First-principles data

orthorhombic RuPtPdNi in Pmmm by RPBE → density of states within about 0.2 eV of the Fermi level 1.497 states/eV per atom, mean Fermi velocity 3.033 10⁵ m/s
tetragonal Co2HfSi2 in I4/mmm, pressure: 8 GPa by LDA (VWN) → density of states within about 0.2 eV of the Fermi level 0.495 states/eV per atom
orthorhombic HfSi in Cmmm by rSCAN → density of states within about 0.2 eV of the Fermi level 0.437 states/eV per atom
orthorhombic K4CuCrS4 in I222, (001) in-plane biaxial strain of +2% by DFT (LDA) → density of states within about 0.2 eV of the Fermi level 0.517 states/eV per atom, spin polarisation near the Fermi level 100 %, largest spin moment on one atom 2.980 μB, energy relative to the unstrained cell 3.381 meV/atom, mean in-plane stress, positive in tension 0.993 GPa
orthorhombic TiSi in Cmmm, (100) in-plane biaxial strain of +2.4% by DFT-r2SCAN → density of states within about 0.2 eV of the Fermi level 0.533 states/eV per atom
hexagonal SnBi5 in P-62m by DFT-r2SCAN (remark: doubtful) → density of states within about 0.2 eV of the Fermi level 0.554 states/eV per atom
TiCu in P-6m2 by DFT-r2SCAN → density of states within about 0.2 eV of the Fermi level 1.099 states/eV per atom, mean Fermi velocity 2.897 10⁵ m/s
CoNiSnSi in P4mm by DFT-PBEsol (remark: doubtful) → density of states within about 0.2 eV of the Fermi level 0.534 states/eV per atom
monoclinic InNbP2I2 in P2/m by optB88-vdW → density of states within about 0.2 eV of the Fermi level 0.537 states/eV per atom
infinite-layer CaCuO2 by PBE+U → density of states within about 0.2 eV of the Fermi level 0.167 states/eV per atom, mean Fermi velocity 7.046 10⁵ m/s
tetragonal BaPd2Sb2 in P4/mmm, (001) in-plane biaxial strain of +1% by DFT-r2SCAN → density of states within about 0.2 eV of the Fermi level 0.343 states/eV per atom, energy relative to the unstrained cell 1.625 meV/atom, mean in-plane stress, positive in tension 1.124 GPa
NbWS4 in P-6m2, +1.6% biaxial strain in the (0001) plane, other dimensions held by rev-vdW-DF2 → density of states within about 0.2 eV of the Fermi level 0.455 states/eV per atom, energy relative to the unstrained cell 7.426 meV/atom, mean in-plane stress, positive in tension 4.018 GPa
tetragonal MnFePt2 in I-4m2 by RPBE → density of states within about 0.2 eV of the Fermi level 0.630 states/eV per atom, mean Fermi velocity 3.472 10⁵ m/s, spin polarisation near the Fermi level 51.46 %, largest spin moment on one atom 3.570 μB
hexagonal ZrSeTe in P-6m2, cell parameters taken from MoSeTe by TPSS → density of states within about 0.2 eV of the Fermi level 0.790 states/eV per atom
tetragonal PtAl2 in I4/mcm by DFT-PBE → density of states within about 0.2 eV of the Fermi level 0.422 states/eV per atom
tetragonal Ni2In2SnSb in P-4m2, cell parameters taken from Au2In2SnSb by DFT-PBEsol → density of states within about 0.2 eV of the Fermi level 0.585 states/eV per atom